Simulation summary

germanium(II) oxide (Pmn2_1), free-standing 2D crystal, layer count 2 by HSE06 → E_vac − E_CBM 2.96 eV
W2MoS4Te2, neutral antisite Te on the S sublattice (site 4 of 4) in a sheet, supercell size: 27 atoms by vdW-DF3-opt2 (remark: doubtful) → E_vac − E_CBM 3.61 eV
K2TlPO4 (Imm2), (100) facet, 8.5 Å thick film by HISS → E_vac − E_CBM 2.63 eV
Cd3Hg2Te5 (Imm2), (100) facet, 4.6 Å thick film by HSE06 → E_vac − E_CBM 3.30 eV